Calculated properties

DD-RSH-CAM with spin-orbit coupling run on AsGa3Se3 [R3m] finished: calculated excess of the least direct gap over the band gap by DD-RSH-CAM = 0.07 eV
DD-RSH-CAM with spin-orbit coupling run on As6Mg4Si3Te [R3] finished: calculated excess of the least direct gap over the band gap by DD-RSH-CAM = 0.07 eV
DD-RSH-CAM with spin-orbit coupling run on Na3NbO4 [P2/c] finished: calculated excess of the least direct gap over the band gap by DD-RSH-CAM = 0.07 eV
DD-RSH-CAM with spin-orbit coupling run on CuLiS4SiSr [Pc] finished: calculated excess of the least direct gap over the band gap by DD-RSH-CAM = 0.10 eV
DD-RSH-CAM with spin-orbit coupling run on BaO3S [R3m] finished: calculated excess of the least direct gap over the band gap by DD-RSH-CAM = 0.20 eV
DD-RSH-CAM with spin-orbit coupling run on H6RuSr2 [Fm-3m] finished: calculated excess of the least direct gap over the band gap by DD-RSH-CAM = 0.08 eV
DD-RSH-CAM with spin-orbit coupling run on chalcopyrite BeSiAs2 [I-42d] finished: calculated excess of the least direct gap over the band gap by DD-RSH-CAM = 0.01 eV
DD-RSH-CAM with spin-orbit coupling run on Rb2S2Te [Cmc21] finished: calculated excess of the least direct gap over the band gap by DD-RSH-CAM = 0.05 eV
DD-RSH-CAM with spin-orbit coupling run on Al5CuS8 [F-43m] finished: calculated excess of the least direct gap over the band gap by DD-RSH-CAM = 0.00 eV
DD-RSH-CAM run on orthorhombic BeN2Si finished: calculated excess of the least direct gap over the band gap by DD-RSH-CAM = 0.17 eV
DD-RSH-CAM run on K6MgCl8 [Cmce] finished: calculated excess of the least direct gap over the band gap by DD-RSH-CAM = 0.00 eV
DD-RSH-CAM with spin-orbit coupling run on ordered Ge0.75Si0.25S2 [I-4] finished: calculated excess of the least direct gap over the band gap by DD-RSH-CAM = 0.02 eV
DD-RSH-CAM with spin-orbit coupling run on V2O3(SeO3)2 [P21/c] finished: calculated excess of the least direct gap over the band gap by DD-RSH-CAM = 0.00 eV
DD-RSH-CAM with spin-orbit coupling run on S5Sb3Tl [P21/c] finished: calculated excess of the least direct gap over the band gap by DD-RSH-CAM = 0.06 eV
DD-RSH-CAM with spin-orbit coupling run on BaCdTe2 [P3m1] finished: calculated excess of the least direct gap over the band gap by DD-RSH-CAM = 0.00 eV
DD-RSH-CAM with spin-orbit coupling run on CdGeSeTe [P3m1] finished: calculated excess of the least direct gap over the band gap by DD-RSH-CAM = 0.32 eV